We ran LAK on r²SCAN geometries on an O atom (bonded to 2 Ga and 1 Zn; 2.97 Å from the defect) at interstitial H (charge -1; as a hydroxyl; nearest metals Ga at 2.4 Å, Ga at 2.5 Å, Ga at 2.6 Å, Ga at 2.6 Å and Ga at 2.9 Å) in a-Ga-Zn-O (cation ratio Ga:Zn = 5:1) (remark: such values missed their lab check; a learned potential made the glass; metals trap two of the electrons; includes a lasting rearrangement of the glass) and found that its C_Q(¹⁷O) is 5.16 MHz.
We ran r²SCAN on an O atom (bonded to 2 In, 1 Ga and 1 Zn; 3.52 Å from the defect) at an O vacancy (charge 0; the missing O was bonded to 2 In, 1 Ga and 1 Zn; nearest metals Zn at 1.7 Å, Ga at 1.7 Å, In at 2.4 Å, In at 2.4 Å and Ga at 3.3 Å) in amorphous In-Ga-Zn oxide (In:Ga:Zn = 4:1:1) (remark: such values missed their lab check; a learned potential made the glass) and found that its C_Q(¹⁷O) is 2.50 MHz and its asymmetry parameter of the nuclear quadrupole interaction is 0.22.
We ran LAK on r²SCAN geometries on an O atom (bonded to 2 In and 2 Ga; 3.65 Å from the defect) at an O vacancy with one H 2.8 Å away (charge -1; as H on metal; the missing O was bonded to 2 In and 2 Ga; the metals nearest to the vacant site are In at 1.8 Å, Ga at 1.9 Å, In at 2.2 Å, Ga at 2.5 Å and Ga at 3.6 Å) in a-In-Ga-O (cation ratio In:Ga = 2:1) (remark: such values missed their lab check; a learned potential made the glass; metals trap two of the electrons, and in HSE06 such forms are almost never as stable as charge +1; includes a lasting rearrangement of the glass) and found that its C_Q(¹⁷O) is 3.58 MHz.
When an O atom (bonded to 1 Ga and 2 Zn; 3.27 Å from the defect) at an O vacancy (charge 0; the missing O was bonded to 2 Ga and 1 Zn; nearest metals Zn at 1.4 Å, Ga at 1.7 Å, Ga at 3.0 Å, Ga at 3.1 Å and Ga at 3.4 Å) in a-Ga-Zn-O (cation ratio Ga:Zn = 1:1) is calculated with r²SCAN (remark: such values missed their lab check; a learned potential made the glass), the C_Q(¹⁷O) is 4.93 MHz and the asymmetry parameter of the nuclear quadrupole interaction is 0.57.
We ran r²SCAN with semicore states on an O atom (bonded to 2 In and 1 Ga at 1.88 to 2.11 Å) in amorphous In-Ga oxide (In:Ga = 1:2) (defect-free, quenched sample 7) (remark: such values missed their lab check; a learned potential made the glass) and found that its C_Q(¹⁷O) is 3.94 MHz.
When an O atom (bonded to 3 In; 3.62 Å from the defect) at interstitial H (charge +1; as a hydroxyl; nearest metals In at 2.5 Å, In at 2.6 Å, Ga at 2.6 Å, Zn at 2.7 Å and In at 2.7 Å) in amorphous oxide with a metal composition of In:Ga:Zn = 2:1:3 is calculated with r²SCAN (remark: such values missed their lab check; a learned potential made the glass), the C_Q(¹⁷O) is 5.36 MHz and the asymmetry parameter of the nuclear quadrupole interaction is 0.60.
We ran LAK on r²SCAN geometries on an O atom (bonded to 3 In and 1 Zn at 2.13 to 2.17 Å) in amorphous oxide with a metal composition of In:Ga:Zn = 3:2:1 (pristine, quenched model 3) (remark: such values missed their lab check; a learned potential made the glass) and found that its C_Q(¹⁷O) is -2.26 MHz.
When an O atom (bonded to 1 Ga and 2 Zn; 2.81 Å from the defect) at interstitial H (charge +1; as a hydroxyl; nearest metals Ga at 2.3 Å, Zn at 2.4 Å, Ga at 2.4 Å, Ga at 2.6 Å and Zn at 2.7 Å) in a-Ga-Zn-O (cation ratio Ga:Zn = 1:2) is calculated with HSE06 on r²SCAN geometries (remark: such values missed their lab check; a learned potential made the glass), the C_Q(¹⁷O) is 4.89 MHz.